monoclinic hafnium(IV) oxide, Zr substitutional on Hf next to a N interstitial defect (Zr_Hf–N_i), q = +2, point group C1
functional: r2SCAN
mean separation of the defect's nitrogen atom from 2 neighbouring oxygen atoms: 1.371 Å
total spin moment m_spin: 1 μ_B